{"compound": "HgBr", "space_group": "#139", "method": "optB86b-vdW", "calculated density [g/cm3]": 7.65, "signed distance to the hull of all other phases (positive above) [meV/atom]": -58, "experiment": "density = 7.51 g/cm³"}
{"compound": "PdBe3", "space_group": "#223", "method": "r2SCAN meta-GGA", "calculated density [g/cm3]": 5.51, "signed distance to the hull of all other phases (positive above) [meV/atom]": 195, "density of states at the Fermi energy [per eV per atom]": 0.30}